At the r2SCAN+rVV10 level, the band of the antisymmetric Mo-Cl stretch of Cl bonded to Mo (the higher in wavenumber of 2 such; one mode per cell) at the reacting site after the step O-MoCl4* + SiH4 → O-MoHCl3* + SiH3Cl (earlier: MoCl5 binds at O-H and loses Cl as HCl) on α-cristobalite SiO₂(101) slab bearing 4.9 single silanols (≡Si-OH) per square nanometer of surface (1.6 nm² cell) (remark: the product may have lower forms) shows a mean length of the stretching bonds of 2.281 Å.